r2SCAN meta-GGA predicts that an O atom (bonded to 1 Ga and 2 Zn at 1.79 to 1.97 Å) in amorphous InGaZnO$_4$ quenched at 3 K/ps (defect-free, quenched sample 4) (remark: such values missed their lab check; a learned potential made the glass) has a NQCC C_Q for ¹⁷O of 5.32 MHz and a η (EFG) of 0.61.
HSE06 on r²SCAN geometries predicts that an O atom (bonded to 1 In and 2 Ga; 2.69 Å from the defect) at interstitial H (charge -1; as a hydroxyl; nearest metals Ga at 2.4 Å, In at 2.4 Å, Ga at 2.6 Å, Ga at 2.7 Å and Ga at 3.3 Å) in a-InGaZnO (In:Ga:Zn = 1:4:1) (remark: such values missed their lab check; a learned potential made the glass; metals trap two of the electrons, and in HSE06 such forms are almost never as stable as charge +1; includes a lasting rearrangement of the glass) has a NQCC C_Q for ¹⁷O of -2.94 MHz.